crystal & symmetry & case & functional & work function [eV] & measured \\
\hline
monoclinic TaSnSe₄ & P2/m & sheet, number of layers: 1 & LDA & 5.59 & - \\
tetragonal Co₂ZrSi₂(100) slab & I4/mmm & 5.6 Å slab & LDA & 4.76 & - \\
tetragonal Li₂AgF₆(100) slab & P4₂/mnm & 4.7 Å slab & GGA-PBEsol & 8.49 & - \\
monoclinic ZrTi₂N₃(100) slab & C2/m & 6.5 Å slab & GGA-PBEsol & 2.50 & - \\
orthorhombic RuC₂(100) slab & Pmmn & 6.4 Å slab & r²SCAN & 4.75 & - \\
WN & P63/mmc & (10-10) surface, 7.3 Å film & GGA-PBEsol & 4.76 & WN (phase not stated): work function = 5 eV (capacitor top electrode material) \\
PtNiZn₂ & - & (110) film, t_film ≈ 9 Å, surface ∥ parent {101}_tet, Cu replacing the outermost Ni & r²SCAN & 4.86 & - \\
tetragonal Fe₄Co(001) slab & I4/mmm & 7.0 Å slab & LDA & 4.30 & - \\